Calculated properties

We ran PBEsol on NaZnCdInS₄ [P1] (P1 configuration, 80% heteroatomic pairs) (remark: doubtful: it relaxed to a cell whose proportions differ from the given one's by over 8%) and found that its harmonic average of the effective mass of holes over crystal directions is 0.712 m0 and its E − E(Cm ordering) is 7.004 meV per atom.
We ran PBEsol on CaB₂S₄ [Cccm] (remark: doubtful) and found that its harmonic average of the effective mass of holes over crystal directions is 0.611 m0.
We ran r2SCAN on PbSnS₃ [Cmcm] and found that its harmonic average of the effective mass of holes over crystal directions is 0.595 m0, its arithmetic mean of the Voigt and Reuss shear moduli is 25.56 GPa, its Hill Young's modulus E_H is 63.89 GPa, its Poisson's ratio (Hill) is 0.250 and its longitudinal sound speed in the polycrystalline material is 3.599 km s⁻¹.
We ran PBEsol on lithium trisilicate (Li₂Si₃O₇) [Pbcm] (+0.8% [100] uniaxial strain) (remark: doubtful) and found that its harmonic average of the effective mass of holes over crystal directions is 4.359 m0.
When selenium(IV) oxide (SeO₂) [P2₁2₁2₁] (shear strain of +2.4% between the [100] and [001] directions) is calculated with MGGAC, the harmonic average of the effective mass of holes over crystal directions is 6.393 m0.
We ran PBEsol+D3(BJ) on germanium(IV) sulfide (GeS₂) [I4̄2d] (ε_biax = +1% in the (100) plane) and found that its harmonic average of the effective mass of holes over crystal directions is 0.496 m0, its strain energy is 0.961 meV per atom and its mean in-plane stress σ_∥ (positive = tensile) is 0.702 GPa.
We ran PBEsol on LaMnSbO₆ [P312] (under 6 GPa) (remark: doubtful) and found that its harmonic average of the effective mass of holes over crystal directions is 3.361 m0.
When Ag₂CdGeS₃Se [Cm] is calculated with PBEsol (remark: doubtful: the gap is so narrow that the bands may be inverted), the harmonic average of the effective mass of holes over crystal directions is 0.162 m0.
We ran LDA on NaAg₃HfTe₄ [P4̄3m] and found that its harmonic average of the effective mass of holes over crystal directions is 0.463 m0.
We ran rev-vdW-DF2 on MoSeTe [Cm] (ε_biax = -0.5% in the (100) plane) and found that its harmonic average of the effective mass of holes over crystal directions is 1.418 m0, its strain energy is 0.705 meV per atom and its mean in-plane stress σ_∥ (positive = tensile) is -0.896 GPa.
We ran r2SCAN on YSc₂AlN₄ [C2/m] ((010) biaxial strain, ε_∥ = +2%, ε_⊥ = 0) and found that its harmonic average of the effective mass of holes over crystal directions is 0.420 m0, its strain energy is 12.94 meV per atom and its mean in-plane stress σ_∥ (positive = tensile) is 8.902 GPa.
We ran PBEsol on MgLi₂SiS₂Se₂ [Pm] (Pm configuration, 58% heteroatomic pairs) (remark: doubtful) and found that its harmonic average of the effective mass of holes over crystal directions is 1.291 m0.
When C6H18AlCl3N2 [Pnma] (+2% uniaxial strain along [100], other dimensions held) is calculated with HSE06+D3 (remark: doubtful), the harmonic average of the effective mass of holes over crystal directions is 3.075 m0.
We ran rVV10 on C₁₀H₁₀O₄S₂ [P1̄] and found that its harmonic average of the effective mass of holes over crystal directions is 1.522 m0.
We ran HSE06+D3 on SbCl5 [P63/mmc] (at 0.5 GPa) (remark: doubtful) and found that its harmonic average of the effective mass of holes over crystal directions is 3.952 m0.
When BeTe [P-3m1] is calculated with LMBJ, the harmonic average of the effective mass of holes over crystal directions is 0.401 m0.
When MgNa₂SnSe₄ [I4̄] is calculated with PBEsol, the harmonic average of the effective mass of holes over crystal directions is 0.549 m0, the C11 is 51.46 GPa, the C12 is 22.10 GPa, the C13 is 21.70 GPa and the C33 is 16.43 GPa.
We ran AM05 on BiTlF₆ [R3̄] and found that its harmonic average of the effective mass of holes over crystal directions is 1.415 m0, its arithmetic mean of the Voigt and Reuss shear moduli is 10.99 GPa, its Hill Young's modulus E_H is 27.72 GPa, its C11 is 27.98 GPa and its C12 is 7.23 GPa.
When SrPbIn₂Al₂Te₈ [P422] is calculated with PBEsol, the harmonic average of the effective mass of holes over crystal directions is 0.533 m0, the arithmetic mean of the Voigt and Reuss shear moduli is 15.59 GPa, the Hill Young's modulus E_H is 39.33 GPa, the C11 is 42.36 GPa and the C12 is 19.92 GPa.
We ran r2SCAN on KNa2P [Pmmn] (remark: doubtful) and found that its harmonic average of the effective mass of holes over crystal directions is 0.483 m0.
When MgHg₂S₃ [Cm] (Cm ordered phase) is calculated with r2SCAN, the harmonic average of the effective mass of holes over crystal directions is 0.288 m0, the median optical transition energy is 4.904 eV and the E − E(Cc ordering) is 2.124 meV per atom.
We ran mTASK on InAsS₃Se [P1] and found that its harmonic average of the effective mass of holes over crystal directions is 1.094 m0.
When Mg₄HfTiO₈ [P1̄] is calculated with PBEsol, the harmonic average of the effective mass of holes over crystal directions is 0.869 m0.
We ran r2SCAN on Cs₂Rb₂KCuAs₂ [R3̄m] (with the lattice vectors of Cs₂Rb₂KCuSb₂) (remark: doubtful) and found that its harmonic average of the effective mass of holes over crystal directions is 1.968 m0.
We ran optB88-vdW on CsB3S5 [P1] (+3% uniaxial strain along [100], other dimensions held) (remark: doubtful) and found that its harmonic average of the effective mass of holes over crystal directions is 2.245 m0.
We ran rVV10 on oxammite (C₂H₁₀N₂O₅) (under 8 GPa) (remark: doubtful) and found that its harmonic average of the effective mass of holes over crystal directions is 2.527 m0.
When ferric oxychloride (FeOCl) [P2/c] (with the lattice vectors of FeOBr) is calculated with rVV10 (remark: doubtful: the gap is so narrow that the bands may be inverted), the harmonic average of the effective mass of holes over crystal directions is 1.035 m0.
We ran r2SCAN+D4 on C₁₂H₈N₂O₄ [P1̄] (under 1 GPa) (remark: doubtful) and found that its harmonic average of the effective mass of holes over crystal directions is 4.944 m0.
We ran rVV10 on LuScH₂ClI₃ [P3m1] (remark: doubtful: two programs disagree under rVV10) and found that its harmonic average of the effective mass of holes over crystal directions is 1.727 m0.
We ran TASK on KTlO [C2/m] (-3.6% [010] uniaxial strain, lateral dimensions fixed) and found that its harmonic average of the effective mass of holes over crystal directions is 1.664 m0.
We ran vdW-DF-C09 on LuNbO4 [I41/amd] and found that its harmonic average of the effective mass of holes over crystal directions is 1.432 m0.
When ThSeF₂ [Pmmn] (with the lattice vectors of ThSF₂) is calculated with PBEsol, the harmonic average of the effective mass of holes over crystal directions is 0.488 m0, the arithmetic mean of the Voigt and Reuss shear moduli is 55.24 GPa, the Hill Young's modulus E_H is 148.0 GPa, the Poisson's ratio (Hill) is 0.340 and the longitudinal sound speed in the polycrystalline material is 4.985 km s⁻¹.